Calculated properties

Within DD-PBE0 on HSE06 geometries, Au on Al's site in wurtzite AlN [P63mc] (charge +2, spin 1, about C3v symmetry, nucleus: N with 3 Al at 1.96 Å and 1 Au at 2.07 Å, 3.21 Å from the atom with the most spin) is found to have an isotropic ¹⁴N hyperfine coupling a of 1.25 MHz, an axial ¹⁴N hyperfine coupling b (A∥ = a + 2b) of -1.71 MHz, a quadrupole coupling eQVzz/h of ¹⁴N of 6.31 MHz and a net spin on the atom (in its Voronoi cell) of 0.003 electrons.